Calculated properties

1. HfSnTe4 (P3m1), I substituting for Te (site 3 of 4), 1 in 16: r²SCAN+D3(BJ) DOS within ~0.4 eV of E$_F$ 0.329 states/eV per atom
2. B2 VRu: LDA DOS within ~0.4 eV of E$_F$ 1.631 states/eV per atom
3. Ir2InGa (P4/mmm): PBEsol DOS within ~0.4 eV of E$_F$ 0.332 states/eV per atom
4. Sn$_6$Ge$_3$Si (No. 8), neutral tin monovacancy ($\mathrm{V_{Sn}}$) (site 2 of 6), 30-site supercell: r²SCAN DOS within ~0.4 eV of E$_F$ 0.243 states/eV per atom
5. Y$_2$ScAs$_2$ (No. 127): r²SCAN+SOC DOS within ~0.4 eV of E$_F$ 0.682 states/eV per atom
6. WRu$_5$Al$_4$ (No. 123): MS-PBEl DOS within ~0.4 eV of E$_F$ 0.652 states/eV per atom
7. ScNbGe (No. 139), neutral antisite germanium on the scandium sublattice ($\mathrm{Ge_{Sc}}$), 30-site supercell: BEEF-vdW DOS within ~0.4 eV of E$_F$ 0.777 states/eV per atom
8. MAX-phase Ti$_2$GaN, indium-on-titanium substitution ($\mathrm{In_{Ti}}$), In doping level: 6.25%: r²SCAN DOS within ~0.4 eV of E$_F$ 0.431 states/eV per atom
9. Ag2CuAl (P2/m), neutral Cu vacancy, 32-atom cell: vdW-DF DOS within ~0.4 eV of E$_F$ 0.278 states/eV per atom
10. TiMo$_3$S$_4$Se$_4$ (No. 156), chlorine-on-sulfur substitution ($\mathrm{Cl_{S}}$) (site 1 of 4), site fraction 1/16: r²SCAN+D3(BJ) DOS within ~0.4 eV of E$_F$ 0.242 states/eV per atom
11. FeCo$_4$ (No. 164), ruthenium-on-iron substitution ($\mathrm{Ru_{Fe}}$), Ru doping level: 16.7%: PBEsol DOS within ~0.4 eV of E$_F$ 1.264 states/eV per atom, spin polarization near the Fermi level -17.37 %, net spin magnetic moment per cell 45.18 μ_B, maximum local spin moment 2.186 μ_B
12. SrCa$_2$Zn$_2$ (No. 127): AM05 DOS within ~0.4 eV of E$_F$ 0.790 states/eV per atom
13. Co$_3$Pd$_2$ (No. 156): TM DOS within ~0.4 eV of E$_F$ 0.902 states/eV per atom, spin polarization near the Fermi level -62.21 %, maximum local spin moment 1.971 μ_B
14. Sr$_2$MgPd$_4$Sb$_3$ (No. 115), bismuth-on-antimony substitution ($\mathrm{Bi_{Sb}}$) (5-fold site), Bi doping level: 16.7%: r²SCAN+SOC DOS within ~0.4 eV of E$_F$ 0.410 states/eV per atom
15. B1 indium monoselenide: HSE06 DOS within ~0.4 eV of E$_F$ 0.406 states/eV per atom
16. TaIrAl (No. 189), manganese-on-iridium substitution ($\mathrm{Mn_{Ir}}$) (next to 6 Al, 2 Ir and 3 Ta), site fraction 1/9: r²SCAN DOS within ~0.4 eV of E$_F$ 0.367 states/eV per atom
17. Mn4C (Pm-3m): PBEsol (remark: doubtful) DOS within ~0.4 eV of E$_F$ 0.874 states/eV per atom, spin polarization near the Fermi level 44.70 %
18. YFe2AsP (Fmm2): mBEEF DOS within ~0.4 eV of E$_F$ 0.411 states/eV per atom
19. NiAs-type AuSn: HSE03 DOS within ~0.4 eV of E$_F$ 0.301 states/eV per atom
20. NiAs-type ScTe (P63/mmc): LDA DOS within ~0.4 eV of E$_F$ 0.852 states/eV per atom
21. CaNi$_2$Ga$_2$ (No. 139), neutral calcium monovacancy ($\mathrm{V_{Ca}}$), 25-site supercell: BEEF-vdW DOS within ~0.4 eV of E$_F$ 0.598 states/eV per atom
22. ScFeCo$_2$C (No. 123): HSE06 DOS within ~0.4 eV of E$_F$ 0.212 states/eV per atom, spin polarization near the Fermi level -2.45 %, maximum local spin moment 2.477 μ_B
23. NbNi2Si2 (I4/mmm), Co substituting for Ni, 1 in 10: LDA DOS within ~0.4 eV of E$_F$ 0.606 states/eV per atom, net spin magnetic moment per cell 0.002 μ_B, maximum local spin moment 0.001 μ_B
24. Hf$_3$GeCN (No. 164), aluminum-on-germanium substitution ($\mathrm{Al_{Ge}}$), site fraction 1/6: r²SCAN DOS within ~0.4 eV of E$_F$ 0.279 states/eV per atom
25. MnCoNi$_6$ (No. 12), neutral cobalt monovacancy ($\mathrm{V_{Co}}$), 32-site supercell: PBEsol DOS within ~0.4 eV of E$_F$ 1.358 states/eV per atom, spin polarization near the Fermi level -36.02 %, net spin magnetic moment per cell 32.27 μ_B, maximum local spin moment 3.100 μ_B
26. ZrNi$_8$Zn$_3$ (No. 156), aluminum-on-zinc substitution ($\mathrm{Al_{Zn}}$) (next to 12 Ni, 1 Zn and 3 Zr), site fraction 1/9: PBEsol DOS within ~0.4 eV of E$_F$ 0.991 states/eV per atom
27. Mg$_6$YTi (No. 123), neutral antisite titanium on the yttrium sublattice ($\mathrm{Ti_{Y}}$), 32-site supercell: HSE06 DOS within ~0.4 eV of E$_F$ 0.449 states/eV per atom, spin polarization near the Fermi level -16.94 %, net spin magnetic moment per cell 11.2 μ_B, maximum local spin moment 1.852 μ_B
28. Hf2WSi3C6 (P3m1): PBEsol DOS within ~0.4 eV of E$_F$ 0.219 states/eV per atom
29. Pd$_{13}$Tl$_9$ (No. 164), neutral palladium monovacancy ($\mathrm{V_{Pd}}$) (site 2 of 4), 44-site supercell: HSE06 DOS within ~0.4 eV of E$_F$ 0.298 states/eV per atom
30. IrAgCu6 (P4/mmm), neutral Cu-on-Ag antisite, 32-atom cell: HSE06 DOS within ~0.4 eV of E$_F$ 0.311 states/eV per atom
31. La2Au3Ag (Fmmm): r²SCAN+SOC DOS within ~0.4 eV of E$_F$ 0.697 states/eV per atom
32. CaCuO$_2$ (No. 123), tantalum-on-calcium substitution ($\mathrm{Ta_{Ca}}$), site fraction 1/8: r²SCAN+D3(BJ)+SOC DOS within ~0.4 eV of E$_F$ 0.194 states/eV per atom